PtGeSeS2 (space group C2/m) by r2SCAN+rVV10 shifted to the HSE06 gap -> refractive index at 589 nm in a direction 4° from the a axis 2.95, n (λ = 589 nm, E nearly ⊥ ab) 3.16, n (E ∥ b, λ = 589 nm) 3.20
Ca3Rh2(SeO3)6 (space group No. 167) by r2SCAN shifted to the HSE06 gap -> index of refraction at 589 nm for light polarized perpendicular to the c-axis 2.05, refractive index n in the crystallographic c direction at λ = 589 nm 1.94
CaSb2H2F14 (space group P21/c) by r2SCAN shifted to the HSE06 gap -> n (λ = 589 nm, E nearly ⊥ ab) 1.39, n (E ∥ b, λ = 589 nm) 1.40, refractive index at 589 nm in a direction 10° from the a axis 1.41
Ca2OTe (space group No. 129) by r2SCAN shifted to the HSE06 gap -> index of refraction at 589 nm for light polarized perpendicular to the c-axis 2.41, refractive index n in the crystallographic c direction at λ = 589 nm 2.29
C10H6N2S2 (space group No. 15) by r2SCAN+rVV10 shifted to the HSE06 gap -> refractive index at 589 nm in a direction 52° from the a axis 1.71, n (E ∥ b, λ = 589 nm) 2.18, index of refraction at 589 nm for light polarized 35° from the c-axis 2.26
Mn3PdO8 (space group R-3m) by r2SCAN+U+rVV10 shifted to the HSE06 gap -> index of refraction at 589 nm for light polarized perpendicular to the c-axis 2.92, refractive index n in the crystallographic c direction at λ = 589 nm 2.29
Cs3NpBr6 (space group No. 14) by r2SCAN+rVV10 shifted to the HSE06 gap -> refractive index at 589 nm in a direction 22° from the a axis 1.67, index of refraction at 589 nm for light polarized 15° from the c-axis 1.67, n (E ∥ b, λ = 589 nm) 1.69
sabinaite (Na4Zr2TiO4(CO3)4) by r2SCAN shifted to the HSE06 gap -> n (E ∥ b, λ = 589 nm) 1.78, index of refraction at 589 nm for light polarized 24° from the c-axis 1.78, refractive index at 589 nm in a direction 19° from the a axis 1.88
RbK2GaI4 (space group No. 10) by r2SCAN+rVV10 shifted to the HSE06 gap -> index of refraction at 589 nm for light polarized 30° from the c-axis 1.96, refractive index at 589 nm in a direction 10° from the a axis 1.98, n (E ∥ b, λ = 589 nm) 1.98
BiS2 (space group No. 12) by r2SCAN+rVV10 shifted to the HSE06 gap -> n (λ = 589 nm, E nearly ⊥ ab) 3.17, refractive index at 589 nm in a direction 9° from the a axis 3.63, n (E ∥ b, λ = 589 nm) 3.83
UVO5 (space group No. 57) by r2SCAN+U shifted to the HSE06 gap -> refractive index along the a axis at 589 nm 2.44, n (E ∥ b, λ = 589 nm) 2.40, refractive index n in the crystallographic c direction at λ = 589 nm 2.47
spodiosite-type Ca2(AsO4)Cl by r2SCAN shifted to the HSE06 gap -> refractive index along the a axis at 589 nm 1.77, n (E ∥ b, λ = 589 nm) 1.74, refractive index n in the crystallographic c direction at λ = 589 nm 1.77
CsBiSnI6 (space group P312) by r2SCAN shifted to the HSE06 gap+SOC -> index of refraction at 589 nm for light polarized perpendicular to the c-axis 2.73, refractive index n in the crystallographic c direction at λ = 589 nm 2.56
Tl2BaRuF8 (space group No. 10) by r2SCAN shifted to the HSE06 gap -> refractive index at 589 nm in a direction 37° from the a axis 1.69, n (E ∥ b, λ = 589 nm) 1.75, index of refraction at 589 nm for light polarized 42° from the c-axis 1.80
Ba4SiP4 (space group No. 137) by r2SCAN+rVV10 shifted to the HSE06 gap -> index of refraction at 589 nm for light polarized perpendicular to the c-axis 3.11, refractive index n in the crystallographic c direction at λ = 589 nm 3.25
W2MoTe4Se2 (space group P3m1) by r2SCAN+rVV10 shifted to the HSE06 gap -> index of refraction at 589 nm for light polarized perpendicular to the c-axis 4.78, refractive index n in the crystallographic c direction at λ = 589 nm 3.60
K4NpO5 (space group No. 2) by r2SCAN shifted to the HSE06 gap -> refractive index at 589 nm in a direction 34° from the a axis 1.76, index of refraction at 589 nm for light polarized 29° from the c-axis 1.82, refractive index at 589 nm in a direction 43° from the b axis 1.82
Nb2Si2O8(SO4) (space group Cc) by r2SCAN shifted to the HSE06 gap -> refractive index at 589 nm in a direction 46° from the a axis 1.78, n (E ∥ b, λ = 589 nm) 1.82, index of refraction at 589 nm for light polarized 10° from the c-axis 1.83
Sr2AlVO5 (space group No. 46) by r2SCAN+U shifted to the HSE06 gap -> refractive index along the a axis at 589 nm 1.83, n (E ∥ b, λ = 589 nm) 1.99, refractive index n in the crystallographic c direction at λ = 589 nm 1.95
CsRb2AgF4 (space group Cmcm) by r2SCAN shifted to the HSE06 gap -> refractive index along the a axis at 589 nm 1.52, n (E ∥ b, λ = 589 nm) 1.52, refractive index n in the crystallographic c direction at λ = 589 nm 1.51
Cs2InTiBr6 (space group No. 12) by r2SCAN+U+rVV10 shifted to the HSE06 gap -> refractive index along the a axis at 589 nm 2.00, n (E ∥ b, λ = 589 nm) 2.01, refractive index at 589 nm normal to the ab plane 2.16
hexagonal delafossite YCuO2 by r2SCAN shifted to the HSE06 gap -> index of refraction at 589 nm for light polarized perpendicular to the c-axis 2.20, refractive index n in the crystallographic c direction at λ = 589 nm 2.01
K2Mg2O3 (space group P21/c) by r2SCAN shifted to the HSE06 gap -> refractive index at 589 nm in a direction 39° from the a axis 1.66, index of refraction at 589 nm for light polarized 15° from the c-axis 1.67, n (E ∥ b, λ = 589 nm) 1.68
CoPtF6 (space group P-31c) by r2SCAN+U shifted to the HSE06 gap -> index of refraction at 589 nm for light polarized perpendicular to the c-axis 1.84, refractive index n in the crystallographic c direction at λ = 589 nm 1.88
CsMn4O8 (space group No. 12) by r2SCAN+U shifted to the HSE06 gap -> n (λ = 589 nm, E nearly ⊥ ab) 1.84, refractive index at 589 nm in a direction 5° from the a axis 2.32, n (E ∥ b, λ = 589 nm) 2.38
Rb3Bi2UTe6 (space group C2/m) by r2SCAN+rVV10 shifted to the HSE06 gap -> refractive index at 589 nm normal to the ab plane 2.84, refractive index at 589 nm in a direction 43° from the a axis 3.12, refractive index at 589 nm in a direction 43° from the b axis 3.14
SrIBr (space group No. 12) by r2SCAN+rVV10 shifted to the HSE06 gap -> refractive index at 589 nm for light polarized almost perpendicular to the bc plane 1.83, index of refraction at 589 nm for light polarized 3° from the c-axis 1.86, n (E ∥ b, λ = 589 nm) 1.86
C36H38N4O2 (space group No. 5) by r2SCAN+rVV10 shifted to the HSE06 gap -> index of refraction at 589 nm for light polarized 38° from the c-axis 1.63, refractive index at 589 nm in a direction 18° from the a axis 1.95, n (E ∥ b, λ = 589 nm) 2.01
K4CuAgSb2 (space group C2/m) by r2SCAN+rVV10 shifted to the HSE06 gap -> n (E ∥ b, λ = 589 nm) 2.74, index of refraction at 589 nm for light polarized 38° from the c-axis 3.44, refractive index at 589 nm in a direction 36° from the a axis 3.50
CaSbO2I (space group P21/m) by r2SCAN shifted to the HSE06 gap -> refractive index at 589 nm in a direction 41° from the a axis 2.12, n (E ∥ b, λ = 589 nm) 2.19, index of refraction at 589 nm for light polarized 27° from the c-axis 2.23
CdFeF5 (space group No. 15) by r2SCAN+U shifted to the HSE06 gap -> index of refraction at 589 nm for light polarized 4° from the c-axis 1.53, refractive index at 589 nm in a direction 4° from the b axis 1.55, refractive index n at 589 nm for polarisation normal to (100) 1.59
Fr3PtH5 (space group No. 127) by r2SCAN+rVV10 shifted to the HSE06 gap -> index of refraction at 589 nm for light polarized perpendicular to the c-axis 2.00, refractive index n in the crystallographic c direction at λ = 589 nm 2.02